| Compound | System | Functional | Remark | Excess stress per face along the cell's 5.06 Å edge (positive if tensile) [N/m] | Excess stress per face perpendicular to the cell's 5.06 Å edge (positive if tensile) [N/m] |
|---|---|---|---|---|---|
| unsupported 8-cation-layer (001) slab cleaved from ferroelectric o-ZrO₂ (Pca21) | polar axis: c, adsorbates: none, face labels: as-cut polarization | r2SCAN+rVV10 | not checked against measurements; the film left that phase as it relaxed, and what it became depends on the search | 0.23 | 4.46 |